First-principles data

Calculations on a Ti$_{2}$N(10-11) slab [P-31m] (film thickness 9.7 Å) with r2SCAN+D3(BJ) yield a density of states within about 0.2 eV of the Fermi energy of 0.835 states/eV per atom.